Calculated properties

| crystal | space group | case | functional | remark | result |
|---|---|---|---|---|---|
| La2PdAg2Bi4 | Cmcm | - | r2SCAN+rVV10 | - | net magnetic moment μ 0.00 μB per atom |
| LiSrCuO2 | C2/c | - | r2SCAN | - | computed min. direct gap 2.71 eV |
| LaAlGeS5 | P21/c | - | r2SCAN+rVV10 | - | density 3.48 g/cm^3; E_coh per atom 4.74 eV/atom |
| SrCeMnCrO6 | P2_1 | - | r2SCAN+U | - | maximum local magnetic moment 3.25 Bohr magnetons; Js 0.00 T; energy change from FM to the most stable non-FM ordering -5 meV per magnetic atom |
| InVO4 | I4_1/a | - | HSE06 | - | computed band gap 3.15 eV |
| Y6Co3Ni | Pmn21 | - | r2SCAN | - | heat of formation -0.09 eV/atom |
| PbSn3Se4 (110) surface | Pm-3m | - | r2SCAN+rVV10 | - | surface energy 0.36 J m-2 |
| Hf5C2 | Cm | - | r2SCAN | - | density 12.72 g/cm^3; E_hull (compound itself excluded from the hull) 10 meV atom⁻¹; DOS(EF) 0.38 per eV per atom |
| VMo2C2 | R-3m | - | PBEsol | - | net magnetic moment μ 0.00 μB per atom |
| TlZn2AuO4 | R-3m | - | r2SCAN | - | heat of formation -1.06 eV/atom |
| Fe5Si3 (100) surface | I4/mcm | - | r2SCAN | - | surface energy 2.24 J m-2 |
| LaRuF7 | P2/c | - | r2SCAN+rVV10 | the magnetic order is undecided | maximum local magnetic moment 1.14 Bohr magnetons; Js 0.00 T; energy change from FM to the most stable non-FM ordering -1 meV per magnetic atom |
| TbH3 | Pmma | - | r2SCAN | - | heat of formation -0.66 eV/atom |
| V2C | P-3m1 | - | r2SCAN | - | bulk modulus 237 GPa |
| TaMn7Ni8As8 | R3m | - | r2SCAN | - | net magnetic moment μ 1.25 μB per atom |
| La3Hf4N3 | P2_1/m | - | r2SCAN | - | density 9.95 g/cm^3; E_hull (compound itself excluded from the hull) 54 meV atom⁻¹; E_coh per atom 6.29 eV/atom; DOS(EF) 0.52 per eV per atom |
| YCu4Au | F-43m | - | the RPA on the volume (on r2SCAN's orbitals) | - | volume in the random-phase approximation 14.81 Å3/atom |
| SrCaAgF5 | R-3m | - | r2SCAN | - | density 4.49 g/cm^3; E_hull (compound itself excluded from the hull) 44 meV atom⁻¹; E_coh per atom 4.82 eV/atom |
| NbOBr2F | Imm2 | - | HSE06 | - | computed min. direct gap 2.40 eV |
| Co7Al | P-6m2 | - | r2SCAN | - | heat of formation -0.04 eV/atom |
| Sn3Sb4 (111) surface | P-43m | - | r2SCAN+rVV10 | perhaps lowered by a distortion | surface energy 0.60 J m-2 |
| Sr2Ga2Te5 | R-3m | - | r2SCAN | - | cell volume per atom 35.9 Å3/atom |
| VAg2As2 | P-4m2 | - | r2SCAN+rVV10 | the magnetic order is undecided | maximum local magnetic moment 1.40 Bohr magnetons; Js 0.12 T; magnitude of the spin polarization at the Fermi level 90 %; energy change from FM to the most stable non-FM ordering 4 meV per magnetic atom |
| ordered FrSr0.75Ca0.25Bi (101) surface | Pm | - | r2SCAN+rVV10 | may be polar | surface energy 0.45 J m-2 |
| Na2ZnSn | Cmcm | start: HSE06 | G0W0@HSE06 with spin-orbit coupling | - | classification margin from one-shot GW 0.33 eV; E_inv (G0W0, negative for inverted bands) 0.33 eV; lasting inversion energy from one-shot GW 0.33 eV |
| defect chalcopyrite ZnIn2Te4 | - | - | r2SCAN+rVV10 | - | cell volume per atom 33.4 Å3/atom |
| CaY2TiO6 | Cmcm | - | r2SCAN | - | density 4.56 g/cm^3; E_coh per atom 6.72 eV/atom |
| Mn4Rh3Pt | I4/mmm | - | r2SCAN | - | bulk modulus 162 GPa |
| In23C40F37 | P1 | - | r2SCAN+rVV10 | - | bulk modulus 64 GPa |
| LiNi3Fe3O8 | R-3m | - | r2SCAN | - | heat of formation -1.41 eV/atom |
| La2Sn2O5 | Pnma | - | r2SCAN+rVV10 | - | density 6.37 g/cm^3; E_hull (compound itself excluded from the hull) 52 meV atom⁻¹; E_coh per atom 6.04 eV/atom |
| LaMnCuGe2 | I-4m2 | - | r2SCAN | - | heat of formation -0.61 eV/atom |